DFT results

## amorphous SiO2 film surface with an areal OH density of 4.1/nm², reaction [C4H9O3P]H* + Hf(MeCp)2Me(OMe) → [C4H9O3P]Hf(MeCp)2(OMe)* + CH4 (Hf(MeCp)2Me(OMe) = methoxo(methyl)bis(methylcyclopentadienyl)hafnium) at a full inhibitor layer of butylphosphonic acid (bound by BuPO3H2 + OH* → PC4H10O3* + H2O; 3.4 per nm²), supercell area 1.45 nm², p_gas = 10 Pa
transition-state theory on HSE06-D3(BJ)//r2SCAN+rVV10 results
remark: not checked against measurements; from a constrained structure, not a true saddle; one patch of a glass that a learned potential made; the slab has a lower form; the top may be a constrained point on the way into the layer; with estimated vibrations
Arrhenius parameter Ea for the rate constant from the adsorbed state at 250 °C: 1.53 eV
log10 of the forward rate constant from the adsorbed state (s⁻¹) at 250 °C: -3.6
decadic logarithm of the reaction probability per incident molecule at 250 °C: -14.4